Simulation summary

| Formula | Symmetry | Case | Functional | Remark | Ionization energy [eV] |
|---|---|---|---|---|---|
| ordered Sc$_{0.5}$Al$_{0.5}$N | P4/nmm, tetragonal | (101) face, 11.5 Å thin film | r2SCAN | - | 2.99 |
| In$_5$GaAs$_2$Sb$_4$ | C2, monoclinic | (100) face, 13.4 Å thin film | LDA | - | 4.57 |
| HgZn$_2$S$_3$ | - | (11$\bar{2}$0) surface slab, ca. 8 Å thick, in the ordered crystal's own setting, outermost S sites occupied by Te | HSEsol | - | 6.20 |
| CdCl2-type CoCl2 | R-3m | sheet, 2 layers | mTASK | - | 6.69 |
| La$_2$Zr$_2$O$_5$Te$_2$ | I4/mmm, tetragonal | (101) face, 8.1 Å thin film | r2SCAN+D3(BJ)-ATM | - | 3.49 |
| ordered AgCl$_{0.5}$Br$_{0.5}$ | Fmm2, orthorhombic | (100) face, 16.8 Å thin film | PBEsol | - | 6.11 |
| CaSb | R3m, rhombohedral | (11$\bar{2}$0) face, 7.2 Å thin film | HISS | - | 4.14 |
| ScInZnSe$_3$ | Cmcm, orthorhombic | (110) face, 7.5 Å thin film | vdW-DF | - | 5.29 |
| KGeTe$_3$ | P$\bar{1}$, triclinic | (001) face, 6.5 Å thin film | N12 | - | 3.39 |
| In2SeS | P63mc | sheet, 4 layers | HISS | - | 6.35 |
| BaGeAs$_2$ | I$\bar{4}$2d, tetragonal | (110) face, 15.8 Å thin film | GAM | - | 3.59 |
| La$_2$AgP$_2$O | C2/m, monoclinic | (110) face, 12.1 Å thin film | MS0 | - | 3.11 |
| SrWO$_4$ | - | (010) surface slab, ca. 12 Å thick, in the ordered crystal's own setting, outermost O sites occupied by Se | LDA | - | 5.85 |
| NaAuO$_2$ | Cmcm, orthorhombic | (100) face, 7.2 Å thin film | r2SCAN | - | 4.82 |
| AuAsO$_4$ | I$\bar{4}$, tetragonal | (100) face, 15.1 Å thin film | HSE06 | - | 9.08 |
| Ag$_2$Ga$_2$SSe$_3$ | C2, monoclinic | (100) face, 10.9 Å thin film | rev-vdW-DF2 | - | 6.03 |
| Bi$_2$InS$_4$Cl | C2/m, monoclinic | (010) face, 5.8 Å thin film | HSE06 | - | 6.11 |
| Li$_2$SnF$_6$ | P4$_2$/mnm, tetragonal | (001) face, 9.2 Å thin film | PBEsol | - | 8.70 |
| In$_2$Ga$_3$AsSb$_4$ | Imm2, orthorhombic | (100) face, 8.7 Å thin film | vdW-DF3-opt1 | - | 4.68 |
| BaSF | C2/m | (100) surface, 8.8 Å film | vdW-DF3-opt1 | - | 3.39 |
| AlPS4 | C2/m | sheet, 2 layers | LDA | - | 6.31 |
| CsRbCaCl$_4$ | - | (100) surface slab, roughly 8 Å in thickness, outermost Ca sites occupied by Cd | HSE06 | - | 6.75 |
| ordered Mg$_{0.5}$Hg$_{0.5}$Se | I$\bar{4}$2d, tetragonal | (110) face, 4.2 Å thin film | TASK | - | 6.11 |
| CeTi$_2$O$_6$ | P$\bar{3}$1m, trigonal | (11$\bar{2}$0) face, 5.1 Å thin film | PBEsol | - | 6.86 |
| NaSrAs | F$\bar{4}$3m, cubic | (110) face, 10.1 Å thin film | HSE06 | - | 3.89 |
| ScSiSe$_3$ | - | Tl atom occupying a Si lattice site ($\mathrm{Tl_{Si}}$) in a sheet, 1 in every 8 substituted | HSE06 | - | 6.19 |
| SrO$_2$ | Cmcm, orthorhombic | (100) face, 5.2 Å thin film | PBEsol | - | 3.97 |
| CaSn$_2$S$_3$ | I4/mmm, tetragonal | (110) face, 8.6 Å thin film | HSEsol | - | 4.17 |
| InSb$_3$S$_2$Te$_4$ | P1, triclinic | 2D slab, 2 monolayers | rVV10 | - | 5.42 |
| K$_3$BiO$_4$ | P$\bar{1}$, triclinic | (010) face, 12.3 Å thin film | HISS+SOC | - | 6.59 |
| Sc$_4$TiO$_4$Se$_4$ | C2/m, monoclinic | (100) face, 13.1 Å thin film | HSE06 | - | 4.06 |
| Cu$_3$Nb$_2$O$_8$ | P$\bar{1}$, triclinic | (001) face, 11.5 Å thin film | HSE06 | not the ground state | 8.67 |